Task: estimate the HSE06@PBE result for scotlandite (PbSO3).
Answer: theoretical E_gap 4.4 eV

Q: What does WC give for N_i^0 in Au (27-atom cell, from the pure elements) (remark: doubtful: it includes the strain energy of another functional's geometry)?
A: The formation enthalpy is 3.5 eV.